DFT results

At the r2SCAN+rVV10 level, a surface Ge atom (bonded to Si and 2 Ge, and to Si of the adsorbate; 0.3 Å below the adsorbate-free surface's top heavy atom) beside reacted SiMe3Cl (split into C3H9Si (on Ge) and Cl (on Si)) on bare Si0.5Ge0.5(100), with buckled dimers (p(2×2)) (coverage 0.82 per nm²) (remark: one random arrangement of the alloy; other products may be lower) shows a bond length Ge-Si of 2.45 Å, a shortest bond length Ge-Ge of 2.45 Å, a longest bond length Ge-Ge of 2.47 Å and a bond length Ge-Si (to the adsorbate) of 2.39 Å.